Computed values

| Crystal | Symmetry | Functional | Result |
|---|---|---|---|
| BiCd2HoO6 | #146 | DFT (r2SCAN) | E_f -1.85 eV/atom |
| In3RhSn2Sr3 | #189 | DFT (r2SCAN) | interband ε2 at 0.5 eV 18; interband ε2 at 0.75 eV 17; interband ε2 at 1 eV 25; interband ε2 at 1.25 eV 34; interband ε2 at 1.5 eV 23; interband ε2 at 2 eV 19 |
| BrCrPo | #156 | r²SCAN+rVV10 | mean atoms-in-molecules (AIM) charge on Cr 1.05 e; mean atoms-in-molecules (AIM) charge on Po -0.40 e; mean atoms-in-molecules (AIM) charge on Br -0.65 e |
| FSY | #166 | DFT (r2SCAN) | in-plane (ab) hole effective mass 0.71 m₀; mh* (∥ c) 2.5 m₀ |
| HfPt5 | #65 | DFT (r2SCAN) | volume 15.9 A^3/atom |
| Ca2K3O6W | #12 | r²SCAN+U | mean atoms-in-molecules (AIM) basin volume for K 17.9 Å3; mean atoms-in-molecules (AIM) basin volume for Ca 11.8 Å3; mean atoms-in-molecules (AIM) basin volume for W 10.2 Å3; mean atoms-in-molecules (AIM) basin volume for O 15.1 Å3 |
| Cl9Cs3CuHg2 | #164 | r²SCAN+rVV10 | volume 27.2 A^3/atom |
| Pt2Mo-type MoNi2 | - | DFT (r2SCAN) | density of states at the Fermi level 0.69 per eV per atom |